- hydroxylated m-ZrO2(-111) slab with 4.5 bridge-bonded OH per nm² of surface, surface Zr atom (bonded to 6 O, and to O of the adsorbate; 1.5 Å below the adsorbate-free surface's top heavy atom) beside intact adsorbed EtCOOH, surface concentration Γ = 0.75 nm⁻²: HSE06 ΔSCF on r2SCAN+rVV10 geometries (remark: its lab check passed, but had no case like this; at best metastable, as a reacted form is lower; a bond of the surface opens; less sure for a transition metal in a compound) XPS chemical shift of Zr 3d5/2 from the substrate component 0.11 eV